gas-phase ion-pair formation e⁻ + Mg(OH)(hfac) → Mg(hfac)⁺ + OH⁻ + e⁻, hfac: hexafluoroacetylacetonato by B2GP-PLYP-D3(BJ)//ωB97X-D3(BJ) (remark: not checked against measurements) => thermochemical reaction threshold ΔE(0 K) 9.84 eV
process e⁻ + SnCl$_{3}$(OSiH$_{3}$) → SnCl$_{3}$ + SiH$_{3}$O⁻ (dissociative attachment, gas phase) by CCSD(T)//ωB97X-D3(BJ) (remark: not checked against measurements) => thermochemical reaction threshold ΔE(0 K) 0.72 eV
gas-phase dissociative ionization e⁻ + Ti(vinyl)(NMe2)3 → Ti(NMe2)3 + C2H3⁺ + 2 e⁻ by PBE0-D3(BJ)//ωB97X-D3(BJ) (remark: not checked against measurements) => thermochemical reaction threshold ΔE(0 K) 11.77 eV
the gas-phase dissociative electron attachment e⁻ + Y(NH2)(NEtMe)2 → Y(NH2)(NEtMe)⁻ + NEtMe by PBE0-D3(BJ)//ωB97X-D3(BJ) (remark: not checked against measurements) => thermochemical reaction threshold ΔE(0 K) 2.76 eV
gas-phase dissociative electron attachment e⁻ + SeMe(tBu) → Se(tBu) + CH3⁻ by CCSD(T)//ωB97X-D3(BJ) (remark: not checked against measurements) => thermochemical reaction threshold ΔE(0 K) 2.60 eV
gas-phase dissociative ionization e⁻ + Ge(NMe2)4 → Ge(NMe2)3 + NMe2⁺ (rearranged) + 2 e⁻ by B2GP-PLYP-D3(BJ)//ωB97X-D3(BJ) (remark: not checked against measurements) => thermochemical reaction threshold ΔE(0 K) 8.89 eV
gas-phase dissociative electron attachment e⁻ + YH(NEtMe)2 → YH(NEtMe) + NEtMe⁻ by ωB97M-V//ωB97X-D3(BJ) (remark: not checked against measurements) => thermochemical reaction threshold ΔE(0 K) 3.14 eV
gas-phase dissociative ionization e⁻ + Cr(CO)4(SMe2) → Cr(CO)4⁺ + Me2S + 2 e⁻ by PBE0-D3(BJ)//ωB97X-D3(BJ) (remark: not checked against measurements; a ground state's spin is unsure) => thermochemical reaction threshold ΔE(0 K) 8.47 eV
the gas-phase dissociative electron attachment e⁻ + GaMePh → GaPh + CH3⁻ by CCSD(T)//ωB97X-D3(BJ) (remark: not checked against measurements) => thermochemical reaction threshold ΔE(0 K) 1.33 eV
gas-phase dissociative electron attachment e⁻ + Cu(nacnac)(CNMe) → Cu(CNMe) + nacnac⁻, CNMe: methyl isocyanide, nacnac: N,N'-dimethyl-2,4-pentanediiminato by B2GP-PLYP-D3(BJ)//ωB97X-D3(BJ) (remark: not checked against measurements) => thermochemical reaction threshold ΔE(0 K) 2.84 eV
gas-phase ion-pair formation e⁻ + WO2(OMe)2 → WO(OMe)2⁺ + O⁻ + e⁻ by CCSD(T)//ωB97X-D3(BJ) (remark: not checked against measurements) => thermochemical reaction threshold ΔE(0 K) 12.77 eV
gas-phase ion-pair formation e⁻ + ScH(NMe2)2 → Sc(NMe2)2⁺ + H⁻ + e⁻ by PBE0-D3(BJ)//ωB97X-D3(BJ) (remark: not checked against measurements) => thermochemical reaction threshold ΔE(0 K) 7.76 eV